α-Al2O3 (R-3c), C on Al's site next to Y on Al's site, charge +2, spin 1/2, about C1 symmetry, nucleus: O with 3 Al at 1.82 to 2.01 Å, with the most spin
functional: r²SCAN on HSE06 geometries
¹⁷O NQCC: -8.93 MHz
integrated spin magnetization in the atom's Voronoi volume: 0.570 electrons

cubic Ni3Si (Pm-3m, #221), vanadium substitutional on Si, rich limits set by the pure elements or spontaneous vacancies, ignoring other compounds
functional: optB86b-vdW on r²SCAN geometries
remark: not checked against measurements
V impurity formation energy in the Ni-rich limit, referenced to bulk V: -0.94 eV
V impurity formation energy in the Si-rich limit, referenced to bulk V: 0.86 eV

cubic CoAl (Pm-3m, #221), interstitial P atom, another low site, P next to 3 Co and 2 Al, host Co displaced off the lattice sites, 1.03 Å from the nearest ideal Co site
functional: RPBE on rescaled r²SCAN geometries
remark: not checked against measurements; run without spin, though r2SCAN would give the crystal moments; the small cell strains the interstitial, raising its energy
relative energy E_rel with respect to the site most favoured by r2SCAN (P with 4 Co and 4 Al neighbours, no zero-point correction): 0.20 eV

(101) surface of α-cristobalite SiO2 with 4.9 Q³ silanols per nm², reaction O-H* + BCl3 + NMe3 → O-BCl2* + NMe3·HCl (first ligand exchange), 1.63 nm² cell
functional: HSE06-D3(BJ)//r²SCAN+rVV10
remark: not checked against measurements; other bonds change too
energy of reaction ΔEr (reactants and products both separated): -1.38 eV
reaction energy from isolated reactants to adsorbed products (before desorption): -2.67 eV
energy change on desorption of the product molecule (adsorbed → gas): 1.29 eV

Si0.5Ge0.5(100)-(2×1), with one Cl on each dimer atom, surface Si atom (bonded to Si and 2 Ge, and to N of the adsorbate; 1.9 Å below the adsorbate-free surface's top heavy atom) beside reacted Hf(NMe2)4 (turned into C8H24ClHfN4 (with Cl from the slab, on Si)), coverage 0.82 per nm²
functional: r²SCAN ΔSCF on r²SCAN+rVV10 geometries
remark: its lab check passed, but had no case like this; one random arrangement of the alloy; other products may be lower; less sure, as electrons probably drifted into a level that the hole pulls down
BE(Si 2p3/2) relative to E_vac of the surface prior to adsorption (single-line experimental calibration): 106.01 eV
ΔEB(Si 2p3/2) relative to the substrate line: 0.70 eV
final-state (screening) contribution to the Si 2p3/2 binding energy shift from the substrate line: 0.14 eV

AlN, Ca substitutional on Al neighboring a Zn substitutional on Al, in its lowest form at each charge
functional: DD-r²SCAN
remark: not checked against measurements
(0/-) CTL above the VBM: 1.45 eV
pressure coefficient of the energy separation from the VBM up to the (0/-1) level: 1 meV/GPa
pressure dependence of the (0/-1) level depth below EC, d(EC − ET)/dP: 42 meV/GPa

diamond cubic Si (Fd-3m), Au on Si's site next to Sb on Si's site, charge +1, spin 1/2, about Cs symmetry, nucleus: Si with 4 Si at 2.35 to 2.37 Å, 7.81 Å from the atom with the most spin, mean of 2 alike
functional: DD-PBE0 on HSE06 geometries
remark: the ground state is unsure; the isotropic part lacks core polarization
isotropic hyperfine interaction with the ²⁹Si nucleus: -9.10 MHz
²⁹Si anisotropic HFCC A_aniso (A∥ = A_iso + 2A_aniso): -2.26 MHz

baddeleyite-type HfO2, Rh substitutional on Hf, charge +2, spin 3/2, about C1 symmetry, nucleus: Hf with 7 O at 2.02 to 2.27 Å, 3.88 Å from the atom with the most spin
functional: DD-PBE0 on HSE06 geometries
remark: a lower, rearranged state exists
integrated spin magnetization in the atom's Voronoi volume: -0.009 electrons

rutile (TiO2), F substitutional on O neighboring a F substitutional on O, charge 0, spin 1, about C2 symmetry
functional: r²SCAN on HSE06 geometries
spin population summed over all F atoms: 0.00 electrons
spin population summed over all O atoms: 0.02 electrons
spin population summed over all Ti atoms: 1.98 electrons

Mg and Sn co-doped wurtzite GaN (12.5% and 12.5% of cation sites, respectively), stress-free, one quasi-random Ga36Mg6Sn6N48 cell, lowest unconstrained path found for polarization reversal in 48 formula units
functional: r²SCAN+rVV10
remark: not checked against measurements
polarization switching barrier: 100.0 meV per formula unit

the reaction O2* → 2 O* on Rh(111) precovered with 9.9 O per nm², 1.01 nm² cell
functional: RPBE//rev-vdW-DF2
remark: not checked against measurements; the layer rearranges into a higher form than its reference, and a lower one may exist; the search may have missed a lower arrangement of the layer
ΔE_rxn (species adsorbed separately): -1.15 eV

second intermediate in the aqueous cleavage of the Si-O bond of SiF3-OAl(OH)2(H2O) (a cluster model of a silicate of Al) by HF2⁻, 3 further explicit waters, etchant at 1 mol/L, associative path; at this point: adduct
functional: B3LYP-D4/C-PCM
d(Si–O) for the bond to the leaving group: 1.695 Å